Simulation summary

[PBEsol] YbHg2 in P6/mmm, No. 191: Debye characteristic temperature from elastic data = 157.3 K
[PBEsol] HfNi2As2 in P-3m1, No. 164, neutral V_As, 30-atom supercell, referenced to the pure elements: defect formation energy = 3.0 eV
[r2SCAN] NbWO5 in P4/nmm (remark: doubtful): mean nearest-neighbour distance = 1.808 Å, lattice constant a = 7.039 Å, c = 4.001 Å, average distance between W and its 4 nearest neighbours = 1.805 Å
[PBEsol+D3] K3B6O10Cl in R3m, No. 160, neutral V_B (3-fold site), supercell of 60 atoms: total spin moment m_s of the cell = 1 Bohr magnetons, largest local magnetic moment (spin contribution) = 0.724 Bohr magnetons